With PBE, we obtain for rock-salt VC (cell parameters taken from VN) a density of electronic states g(E) within roughly 0.2 eV on either side of the Fermi level of 0.549 states/eV per atom, a mean Fermi velocity ⟨vF⟩ of 4.758 10⁵ m/s, a Hill shear modulus of 231.3 GPa, a polycrystalline Young's modulus (Hill) of 566.5 GPa, an elastic stiffness coefficient c11 of 726.7 GPa and an elastic stiffness coefficient c12 of 150.5 GPa. When unstrained VC (Fm-3m) is measured, the shear modulus is 163 GPa (polycrystal, 298 K) and the Young's modulus is 422 GPa.
With LDA, we obtain for Zr2Fe (I4/mcm) a density of electronic states g(E) within roughly 0.2 eV on either side of the Fermi level of 0.996 states/eV per atom.
Calculations on Pt4GeV (P-6m2) (+2.4% (0001) biaxial strain, out-of-plane dimension fixed) with r2SCAN (remark: doubtful: the average over energy may be far from the value at the Fermi level itself, and can even change the other way) yield a density of electronic states g(E) within roughly 0.2 eV on either side of the Fermi level of 0.840 states/eV per atom.
With PBE, we obtain for Zr2As3Se (P4mm) a density of electronic states g(E) within roughly 0.2 eV on either side of the Fermi level of 0.214 states/eV per atom.
Calculations on TiCrP (P-62m) with PBEsol yield a density of electronic states g(E) within roughly 0.2 eV on either side of the Fermi level of 0.529 states/eV per atom.
Calculations on cubic LaCoO3 (Pm-3m) (at 7.5 GPa) with WC yield a density of electronic states g(E) within roughly 0.2 eV on either side of the Fermi level of 0.811 states/eV per atom and a spin polarization P close to the Fermi level of -79.65 %.
Calculations on BiTaSe4 (P-6m2) with WC yield a density of electronic states g(E) within roughly 0.2 eV on either side of the Fermi level of 0.727 states/eV per atom.
Calculations on Cu2AuBi (F-43m) with r²SCAN+rVV10 (remark: doubtful: the k-mesh, or the interpolation on it, may be too coarse) yield a density of electronic states g(E) within roughly 0.2 eV on either side of the Fermi level of 0.451 states/eV per atom and a mean Fermi velocity ⟨vF⟩ of 7.045 10⁵ m/s.